First-principles data

Task: estimate the optB88-vdW//rev-vdW-DF2 result for the reaction Ru(dmbd)(CO)3* → Ru(dmbd)(CO)2* + CO* on Ru(10-15) (dmbd: 2,3-dimethylbutadiene) (remark: the same calculation in rev-vdW-DF2 missed its lab check; it probably has a faster way to split).
Answer: transition-state energy relative to the adsorbed reactant 0.30 eV and transition-state energy relative to the gas-phase reactant -3.54 eV